DFT results

According to SOGGA, monoclinic Ag5S4Sb (space group C2/m, No. 12) ([100] axis strained uniaxially by -2%) has an energy relative to the unstrained cell of 1.907 meV/atom and a uniaxial stress, positive in tension of -1.537 GPa.
At the PBEsol level, orthorhombic PdSn3 (space group Cmce, No. 64) (biaxially strained by +3% in the (100) plane, cell otherwise fixed) (remark: doubtful) shows an energy relative to the unstrained cell of 21.64 meV/atom.
At the PET-MAD-S 1.6 (machine-learned potential) level, ZnO (space group P3m1) (+2.4% uniaxial strain along [11-20], other dimensions held) shows an energy relative to the unstrained cell of 4.585 meV/atom and a uniaxial stress, positive in tension of 5.044 GPa.
According to PBEsol, monoclinic Ba2LaO6Ta (space group P2_1/c, No. 14) (biaxially strained by -1.2% in the (010) plane) has an energy relative to the unstrained cell of 3.400 meV/atom and a mean in-plane stress, positive in tension of -2.740 GPa.
At the PET-OMat-S (machine-learned potential) level, Mo5Ge3 (space group I4/mcm) (+2.25% shear strain between [100] and [001]) shows an energy relative to the unstrained cell of 1.801 meV/atom and a shear stress of 1.684 GPa.
At the PET-MAD-S 1.6 (machine-learned potential) level, L12-ordered Au3Cu (biaxially strained by +2% in the (111) plane) shows an energy relative to the unstrained cell of 5.333 meV/atom and a mean in-plane stress, positive in tension of 2.579 GPa.
At the r2SCAN level, monoclinic HgMg6S2Te8Zn3 (space group Cm, No. 8) (biaxially strained by -2% in the (100) plane) shows an energy relative to the unstrained cell of 6.026 meV/atom and a mean in-plane stress, positive in tension of -1.643 GPa.
At the GFN1-xTB (tight binding) level, wurtzite GeC (space group P63mc) (-2.25% biaxial strain in the (0001) plane, other dimensions held) shows an energy relative to the unstrained cell of 17.11 meV/atom and a mean in-plane stress, positive in tension of -10.28 GPa.
At the PET-OMat-S (machine-learned potential) level, trigonal AgAu3CuSn3 (space group P3m1, No. 156) (biaxially strained by -3% in the (10-10) plane) shows an energy relative to the unstrained cell of 9.015 meV/atom and a mean in-plane stress, positive in tension of -2.332 GPa.
According to PET-OMat-S (machine-learned potential), Sn3Ge7Si2 (space group Cm) (-1% biaxial strain in the (010) plane) has an energy relative to the unstrained cell of 1.915 meV/atom and a mean in-plane stress, positive in tension of -1.146 GPa.
According to r2SCAN, Ag2SnS2Te (space group Cmc21) (+0.5% uniaxial strain along [100]) has an energy relative to the unstrained cell of 0.073 meV/atom and a uniaxial stress, positive in tension of 0.209 GPa.
At the PBEsol level, monoclinic Ge2SeSnTe2 (space group Cm, No. 8) (ε = +1.5% along [010], all other strain components zero) shows an energy relative to the unstrained cell of 1.658 meV/atom and a uniaxial stress, positive in tension of 1.414 GPa.
According to MACE-MPA-0+D3(BJ) (machine-learned potential), In2Al3PAs4 (space group Imm2) (+2% biaxial strain in the (001) plane) has an energy relative to the unstrained cell of 4.470 meV/atom and a mean in-plane stress, positive in tension of 1.446 GPa.
At the MACE-MPA-0 (machine-learned potential) level, orthorhombic AgMnS4Ti (space group Imma, No. 74) (biaxially strained by +3% in the (001) plane, cell otherwise fixed) shows an energy relative to the unstrained cell of 16.37 meV/atom and a mean in-plane stress, positive in tension of 4.207 GPa.
At the r2SCAN level, tetragonal BrCl5Cs2Ge (space group I4mm, No. 107) (ε = +3% along [001], all other strain components zero) shows an energy relative to the unstrained cell of 0.980 meV/atom and a uniaxial stress, positive in tension of 0.476 GPa.
At the LDA level, tetragonal MgO2Zn (space group I-42d, No. 122) (biaxially strained by -0.75% in the (001) plane) shows an energy relative to the unstrained cell of 0.376 meV/atom and a mean in-plane stress, positive in tension of -0.727 GPa.
At the PBEsol level, tetragonal potassium hexabromoplatinate(IV) (space group P4/mnc, No. 128) (biaxially strained by +2.25% in the (001) plane) shows an energy relative to the unstrained cell of 1.263 meV/atom and a mean in-plane stress, positive in tension of 0.318 GPa.
According to r2SCAN, monoclinic cesium uranyl chloride (space group C2/m, No. 12) (biaxially strained by +4.5% in the (010) plane, cell otherwise fixed) has an energy relative to the unstrained cell of 10.74 meV/atom and a mean in-plane stress, positive in tension of 1.112 GPa.
At the PET-OMat-S (machine-learned potential) level, rhombohedral Cd6S2Se5Zn (space group R3m, No. 160) (biaxially strained by -3.6% in the (0001) plane, cell otherwise fixed) shows an energy relative to the unstrained cell of 26.85 meV/atom and a mean in-plane stress, positive in tension of -4.606 GPa.
According to r2SCAN+SOC, tetragonal GeHf2 (space group I4/mcm, No. 140) (biaxially strained by +1.6% in the (110) plane, cell otherwise fixed) has an energy relative to the unstrained cell of 10.01 meV/atom and a mean in-plane stress, positive in tension of 5.040 GPa.
According to PET-MAD-S 1.6 (machine-learned potential), tetragonal Hf3MgN4 (space group I4/mmm, No. 139) ([001] axis strained uniaxially by +2.25%) has an energy relative to the unstrained cell of 7.749 meV/atom and a uniaxial stress, positive in tension of 9.284 GPa.
At the LDA level, cubic boron nitride (space group F-43m, No. 216) (biaxially strained by +2% in the (111) plane) shows an energy relative to the unstrained cell of 14.88 meV/atom and a mean in-plane stress, positive in tension of 20.14 GPa.
At the PBEsol level, monoclinic Cu2Ga4In (space group C2/m, No. 12) (biaxially strained by -1.5% in the (100) plane) (remark: doubtful) shows an energy relative to the unstrained cell of 2.505 meV/atom.
According to optPBE-vdW, trigonal Au2Ba3P4Zn2 (space group P-3m1, No. 164) (biaxially strained by -2% in the (0001) plane) (remark: doubtful) has an energy relative to the unstrained cell of 7.322 meV/atom.
At the OFR2 level, B8 aluminum arsenide ([0001] axis strained uniaxially by +2%) (remark: doubtful) shows an energy relative to the unstrained cell of 1.833 meV/atom.
According to SevenNet-l3i5 (machine-learned potential), orthorhombic AlB4Mn3 (space group Pmmm, No. 47) (biaxially strained by +1% in the (001) plane) (remark: doubtful: it relaxed to a cell whose proportions differ from the given one's by over 8%) has an energy relative to the unstrained cell of 2.008 meV/atom and a mean in-plane stress, positive in tension of 3.706 GPa.
At the PBEsol level, tetragonal InMg5Ni (space group P4/mmm, No. 123) (biaxially strained by -1.5% in the (001) plane) (remark: doubtful) shows an energy relative to the unstrained cell of 1.057 meV/atom.
At the MACE-MPA-0+D3(BJ) (machine-learned potential) level, trigonal S7Sn4Te (space group P3m1, No. 156) (biaxially strained by +1.5% in the (0001) plane) shows an energy relative to the unstrained cell of 4.723 meV/atom and a mean in-plane stress, positive in tension of 2.066 GPa.
At the PET-OMat-S (machine-learned potential) level, cubic Cr7Ge (space group Pm-3, No. 200) (biaxially strained by +1% in the (111) plane) shows an energy relative to the unstrained cell of 2.460 meV/atom and a mean in-plane stress, positive in tension of 3.262 GPa.
At the SevenNet-0 (machine-learned potential) level, tetragonal Ag5Lu4Zr (space group P4/mmm, No. 123) (+1.8% [001]/[110] shear strain) shows an energy relative to the unstrained cell of 0.528 meV/atom and a shear stress of 0.417 GPa.
At the PET-OMat-S (machine-learned potential) level, tetragonal F5FeRb2 (space group P4/mmm, No. 123) ([001] axis strained uniaxially by +3%) shows an energy relative to the unstrained cell of 4.091 meV/atom and a uniaxial stress, positive in tension of 2.106 GPa.
At the Stillinger-Weber (force field) level, wurtzite zinc sulfide (space group P6_3mc, No. 186) (+1.2% [1-100]/[11-20] shear strain) shows an energy relative to the unstrained cell of 0.199 meV/atom and a shear stress of 0.266 GPa.